DFT results

Within r2SCAN on HSE06 geometries, a missing O atom complexed with substitutional Zr on the Si site in alpha-quartz SiO2 (P3221) (charge +1, spin 1/2, about C1 symmetry, nucleus: O with 2 Si at 1.59 to 1.64 Å, 1.59 Å from the atom with the most spin) (remark: this charge is never the stable one; in a test radical the isotropic part was over 25% off the all-electron value) is found to have a ¹⁷O hyperfine coupling (Axx + Ayy + Azz)/3 of -56.9 MHz and a ¹⁷O anisotropic HFCC A_aniso (A∥ = A_iso + 2A_aniso) of -10.0 MHz.

Substitutional W on the Hf site in baddeleyite-type HfO2 (charge -2, spin 1, about C1 symmetry, nucleus: O with 3 Hf at 2.14 to 2.20 Å and 1 W at 2.36 Å, 2.36 Å from the atom with the most spin) was studied in PBEsol on HSE06 geometries (remark: this charge is never the stable one), where its ¹⁷O hyperfine coupling (Axx + Ayy + Azz)/3 equals -6.57 MHz, its ¹⁷O anisotropic HFCC A_aniso (A∥ = A_iso + 2A_aniso) equals -1.49 MHz, its eQV_zz/h at the ¹⁷O nucleus equals -0.70 MHz and its ∫(ρ↑ − ρ↓) dV over the atom's Voronoi cell equals 0.060 electrons.